First-principles data

When Lu17Al15O48 (R-3, No. 148) is calculated with DFT-HSE06, the calculated E_g is 6.01 eV. We ran r2SCAN+U on Na2CoF6 (P21/c) (remark: the magnetic order is undecided) and found that its magnetic moment per atom is 0.11 μB per atom.